Calculated properties

Q: What does LDA on rescaled PBEsol geometries give for the (5 -1 1) facet of RuAl (ruthenium aluminide) (Pm-3m, No. 221) (unreconstructed, vicinal to Al-ended (100), lowest-energy edge termination in PBEsol at midway chemical potentials, whose least coordinated atom is Al with 6 neighbours, stoichiometric) (remark: not checked against measurements)?
A: The electron work function is 3.92 eV.

Q: What does r²SCAN ΔSCF give for an O atom (neighbours Ga at 1.80 Å (which has 4 O), Ga at 1.90 Å (4 O), Zn at 2.01 Å (5 O); 3.42 Å from the defect) at an O vacancy holding two H (charge 0; as two H on metals; the missing O was bonded to 4 In; nearest metals In at 2.1 Å, In at 2.3 Å, In at 2.3 Å, In at 2.5 Å and Zn at 3.5 Å) in amorphous InGaZnO4 of low density (5.53 g/cm³) (remark: not checked against measurements; a learned potential made the glass; the structure isn't a minimum in HSE06)?
A: The ΔEB(O 1s) with respect to the pristine-film O average is -0.08 eV.

Q: What does r²SCAN ΔSCF on r²SCAN+rVV10 geometries give for a surface Co atom (bonded to 6 Si, and to C and Al of the adsorbate; level with the adsorbate-free surface's top heavy atom) beside intact adsorbed AlEt3 on pristine CoSi2(111) terminated by a complete Si–Co–Si triple layer (adsorption density 0.91 nm⁻²) (remark: its lab check passed, but had no case like this; at best metastable, as a reacted form is lower)?
A: The Co 2p3/2 relative binding energy (substrate line set to zero) is -0.08 eV, the initial-state contribution to the Co 2p3/2 core-level shift relative to the substrate peak is 0.15 eV and the relaxation contribution to the Co 2p3/2 chemical shift with respect to the substrate peak is -0.23 eV.

Q: What does HSE06 give for an interstitial H2 molecule in amorphous In-Ga-Zn oxide (In:Ga:Zn = 1:3:6) (mean over sites beside voids, Fermi level at the conduction band minimum, against H2 gas) (remark: a learned potential made the glass; not checked against measurements)?
A: The formation energy of molecular H2 (q = 0) is 0.14 eV.

Task: estimate the LAK on r²SCAN geometries result for an H atom (neighbours Zn at 1.75 Å (which has 3 O), In at 1.89 Å (5 O); nearest O at 2.82 and 2.84 Å) at an O vacancy holding one H (charge +1; as H on metal; the missing O was bonded to 1 In, 1 Ga and 2 Zn; nearest metals Zn at 1.9 Å, In at 2.0 Å, Ga at 2.9 Å, Zn at 3.5 Å and Zn at 3.6 Å) in amorphous In-Ga-Zn oxide (In:Ga:Zn = 5:1:6) (remark: such values missed their lab check, which had only other elements; a learned potential made the glass; includes a lasting rearrangement of the glass).
Answer: ²H QCC (C_Q) 0.057 MHz and quadrupole asymmetry parameter η 0.27

Q: What does r²SCAN + defect scattering theory give for Rh_Cu in CuAl2 (copper dialuminide) (I4/mcm, No. 140) (remark: not checked against measurements)?
A: The Δρ0,avg/c in the dilute limit is 3.62 μΩ cm per at.%, the Δρ0,a/c in the dilute limit is 3.66 μΩ cm per at.% and the dilute-limit defect resistivity per at.% for current along c is 3.54 μΩ cm per at.%.

Q: What does ωB97X-D3(BJ) give for the abstraction Zn(C2H5)2(g) + OH(g) → Zn(C2H4)(C2H5)(g) + H2O(g)?
A: The Hirshfeld atomic charge of zinc in product 1 is 0.46 e, the d(O–H) of the new bond in the second product is 0.96 Å, the Mayer bond order of the new O-H bond in the second product is 1.00 and the partial atomic charge of oxygen in the second product (Hirshfeld method) is -0.33 e.

Task: estimate the r²SCAN+rVV10 result for the 180° domain wall on (11-20) in wurtzite AlP (the armchair inversion boundary, at -3% biaxial strain across the polar axis).
Answer: d_mean(Al) inside a domain 2.335 Å, lav(Al), domain wall 2.325 Å and mean Al bond length at the transition state for domain-wall motion 2.316 Å

Task: estimate the RPBE on rescaled rev-vdW-DF2 geometries result for substitutional Ti at a lattice site 0.7 Å below the stepped Mo(321) surface (remark: the same calculation in rev-vdW-DF2 missed its lab check on pure metals).
Answer: substitution energy of Ti for Mo relative to bulk Ti and bulk Mo -0.89 eV and segregation energy relative to the equivalent site 4.0 Å below the surface (negative if this site is favored) -0.10 eV

Q: What does r²SCAN+rVV10 give for C2H4/Si(111):H, with each top-layer Si bonded to a single H (associative (non-dissociative) adsorption at 0.87 nm⁻²) (remark: at best metastable, as a reacted form is lower in r2SCAN+rVV10)?
A: The Bader charge on the adsorbate (net, positive for electron loss) is 0.00 e and the vacuum level shift upon adsorption is -0.02 eV.

Task: estimate the DD-r²SCAN result for Co_Hf in ordered Hf0.5Zr0.5O2 (Pc, No. 7) (chemically ordered alloy, most stable configuration at every charge state) (remark: not checked against measurements).
Answer: (−1/−2) thermodynamic transition level above the valence band edge 2.35 eV, rate of change with pressure of ET − EV for the (-1/-2) level 23 meV/GPa and d[EC − ε(-1/-2)]/dP -9 meV/GPa

Q: What does PBE0-D3(BJ)/SMD//B3LYP-D4 give for the aqueous cleavage of the Si-O bond of Si(OPO(OH)2)(OSiH3)2-OSiH3 (a cluster model of SiO2) by HF (with 3 extra explicit water molecules and 1 M etchant, via an associative route) (remark: this method missed its lab check)?
A: The ΔG of the reactant complex vs. separated reactants (25 °C) is -11.4 kJ/mol, the ΔG‡(TS1) vs. separated reactants (Si–F formation + H transfer, 25 °C) is 31.3 kJ/mol, the ΔG for forming the first intermediate, an adduct, from the separate reactants at 25 °C is 6.1 kJ/mol, the relative free energy of the second transition structure (H transfer) at 25 °C, with the sum of the isolated reactants set to zero is 18.1 kJ/mol, the ΔG of the second intermediate vs. separated reactants (adduct, 25 °C) is 19.8 kJ/mol and the relative Gibbs energy of TS3 (Si-O scission, 25 °C, separated reactants = 0) is 25.3 kJ/mol.

Task: estimate the r2SCAN result for interstitial titanium (Ti_i) diffusion in HfSiO4 (hafnium silicate) (I41/amd, No. 141) (path: the lowest for long-range travel along one line, charge +2) (remark: the supercell may bias an open shell's anisotropy; not checked against measurements).
Answer: lowest eigenvalue of the saddle-point elastic dipole tensor relative to the orientation-averaged ground state (positive for lattice expansion) -5.5 eV, middle principal value of the elastic dipole difference between the transition state and the orientational average of the ground state, positive for expansion 0.8 eV and max. principal value of the migration dipole tensor, transition state minus orientational average of the ground state (> 0 for expansion) 5.9 eV

Q: What does r²SCAN on r²SCAN+rVV10 geometries give for a surface O atom (bonded to Si, and to Hf of the adsorbate; 0.5 Å below the adsorbate-free surface's top heavy atom; one of 2 alike) beside the adsorbed product of the step O-H* + O-HfCl3* → (O)2HfCl2* + HCl (earlier: HfCl4 binds at O-H and loses Cl as HCl) on a-SiO2 with OH coverage of 4.1 nm⁻² (adsorption density 0.69 nm⁻²) (remark: one small patch, and a learned potential made the glass; the surface is metastable, as it has a lower form; the product may have lower forms)?
A: The Bader effective charge of oxygen in the ground state is -1.41 e, the Bader charge on O in the core-hole state, including the charge of the hole is -0.80 e and the spread of initial-state O 1s binding-energy shifts over like sites (maximum minus minimum) is 0.12 eV.

Q: What does rev-vdW-DF2//r²SCAN+rVV10 give for an inhibitor layer of ethanol (bound by EtOH → C2H5O* + ½ H2) on bare TiN(100) (1.78 nm² cell) (remark: r2SCAN+rVV10 missed its lab check on layers' densities and losses)?
A: The maximum coverage before sites run out or added molecules gain over 0.9 eV less than the first is 6.7 molecules per nm².

Q: What does LAK on r²SCAN geometries give for an O atom (bonded to 5 Zn; 3.81 Å from the defect) at an O vacancy (charge +2; the missing O was bonded to 1 Ga and 2 Zn; nearest metals Zn at 2.0 Å, Ga at 2.0 Å, Zn at 2.5 Å, Zn at 3.2 Å and Ga at 3.2 Å) in non-crystalline Ga-Zn oxide of metal composition Ga:Zn = 1:5 (remark: such values missed their lab check; a learned potential made the glass)?
A: The NQCC C_Q for ¹⁷O is -1.01 MHz.

Q: What does r2SCAN give for Ti_Sc at the Σ5 (310)[001] STGB in L1₂ Al3Sc (on a Sc site at a distance of 2.2 Å from the grain boundary plane, 1 solute atom per 1.06 nm² of boundary) (remark: not checked against measurements)?
A: The solute segregation energy, referenced to a substitutional site in bulk Al3Sc (negative values favour segregation) is 0.07 eV.

Q: What does harmonic transition-state theory on optB88-vdW//rev-vdW-DF2 give for I-precovered Ru(0001) (5.9 × 10¹⁴ I cm⁻²): H2* → 2 H* (1.02 nm² surface supercell) (remark: the same calculation in rev-vdW-DF2 missed its lab check on clean surfaces' barriers)?
A: The log10(k1/s⁻¹), forward step, T = 200 °C is 12.7, the log10(k1/s⁻¹), forward step, T = 300 °C is 12.8, the log10(k1/s⁻¹), forward step, T = 400 °C is 12.9, the 300 °C reverse rate constant per site at unit coverages, log10(k/s⁻¹) is 11.7 and the common logarithm of the reaction probability per surface collision from the gas phase at 300 °C, layer blocking not included is 0.0.

Q: What does RPBE + dilute-defect thermodynamics give for V_Al in HfAl (Cmcm, No. 63) (remark: the same calculation in r2SCAN missed its lab check on diffusion in compounds)?
A: The Arrhenius formation energy at 300 °C at exact stoichiometry is 2.00 eV, the E_f^eff (300 °C, 0.2 at.% excess Al) is 2.60 eV and the E_f^eff (300 °C, 0.2 at.% excess Hf) is 1.41 eV.

Task: estimate the BEEF-vdW on rev-vdW-DF2 geometries result for an ordered monolayer of the thiol C8H18S (R-SH → RS* + H*, R = octyl, H* on a surface anion) on bare anatase TiO2(101) (3.45 molecules per nm², 2 per cell) (remark: this kind of calculation missed its lab check; such changes were mostly too negative; protons moved, so the layer isn't quite the equation's product).
Answer: work function shift ΔΦ on coating (vacuum-level step, excluding band bending) -1.53 eV

Task: estimate the ωB97X-D3(BJ) result for gaseous OAc⁺ (singlet, rearranged, cation of: the neutral radical of the acetato ligand).
Answer: shortest d(C–H) 1.086 Å, carbon–carbon distance 2.469 Å and shortest d(C–O) 1.128 Å

Q: What does ωB97X-D3(BJ) give for gaseous Si(NMe2)2(OiPr)⁺ (singlet, cation of: bis(dimethylamido)(isopropoxo)silicon)?
A: The Hirshfeld charge of the silicon atom is 0.67 e, the Hirshfeld charge on each NMe2 ligand is 0.14 e and the isopropoxide ligand charge (Hirshfeld) is 0.05 e.

Q: What does r2SCAN give for Ta_i in GaN (gallium nitride) (remark: the spin is unsure; a lower state may be missing; the guest may have taken a host atom's site)?
A: The number of singly occupied orbitals in the +4 charge state is 1, the number of singly occupied orbitals in the +3 charge state is 0.0, the number of singly occupied orbitals in the +2 charge state is 1, the local magnetic moment on the Ta atom in charge state +4, within its PAW sphere is 0.15 μB and the local magnetic moment on the Ta atom in charge state +2, within its PAW sphere is 0.67 μB.

Task: estimate the HSE06-D3(BJ)//r²SCAN+rVV10 result for the reaction O-H* + MoCl5 → O-MoCl4* + HCl at a full inhibitor layer of 1,3-diisopropylimidazol-2-ylidene (bound by IiPr → IiPr*; 0.9 per nm²) on amorphous Al2O3 with 7.2×10¹⁴ OH/cm² (1.11 nm² surface unit cell) (remark: not checked against measurements; one patch of a glass that a learned potential made; the slab has a lower form).
Answer: energy of the transition state with respect to the separated reactants -1.60 eV, activation barrier relative to the adsorbed state 0.58 eV, ΔETS, inhibited minus uninhibited surface, each at its best site -0.16 eV, reaction energy to the adsorbed products, relative to the separated reactants -2.69 eV and ΔEr for non-interacting reactants going to non-interacting products -2.27 eV